First-principles data

When hexagonal Al2SiCN2 in P63mc, No. 186 is calculated with HSE, the theoretical Eg is 4.50 eV.

When tetragonal titanium niobium silicide TiNbSi in I4/mmm, No. 139 is calculated with r²SCAN, the volume is 15.8 Å^3/atom.

When orthorhombic sodium iron fluoride NaFe2F6 in Cmmm, No. 65 is calculated with r2SCAN+U, the volume is 12.5 Å^3/atom.

We ran HSEsol on tetragonal potassium lithium cadmium sulfide KLiCd3S4 in I-4m2, No. 119 and found that its theoretical Eg is 1.60 eV.

We ran r²SCAN on monoclinic lithium silver iron fluoride LiAgFeF6 in C2/c, No. 15 and found that its maximum on-site magnetic moment is 3.88 Bohr magnetons, its magnetisation μ0M is 0.00 T and its ferromagnetic stabilization energy relative to the lowest competing magnetic order is -2 meV per magnetic atom.

We ran r2SCAN+rVV10 on tetragonal Zn2NBr in I-42d, No. 122 and found that its formation energy per atom is -0.51 eV per atom.

We ran r²SCAN on tetragonal ordered Cs0.5Na0.5Rh2As2 in P4/mmm, No. 123 and found that its formation energy per atom is -0.67 eV per atom.

When orthorhombic tantalum iron boride Ta3FeB3 in Cmcm, No. 63 is calculated with r²SCAN, the volume is 11.2 Å^3/atom.

When hexagonal barium chromium ruthenium oxide Ba2CrRuO6 in P63mc, No. 186 (double counting: following, kelvin: 600) is calculated with PBEsol+DMFT at 600 K, the spectral weight on magnetic ions normalised to the total at the poorer edge of the DMFT energy gap, assigned 0 if there is no gap or a broad band sets it is 42 %.

We ran r²SCAN on orthorhombic manganese cobalt boride MnCo3B4 in Pmm2, No. 25 and found that its density ρ is 7.26 g/cm³, its cohesive energy is 5.55 eV per atom and its density of states at the Fermi level is 0.557 per eV per atom.

We ran r²SCAN on tetragonal calcium manganese arsenide CaMnAs in P4/nmm, No. 129 and found that its magnetization M is 1.33 μ_B/atom.

We ran r²SCAN on LaGaOS2 in Pbcm and found that its density ρ is 5.16 g/cm³, its decomposition energy (negative if stable) is 13 meV atom⁻¹ and its cohesive energy is 5.26 eV per atom.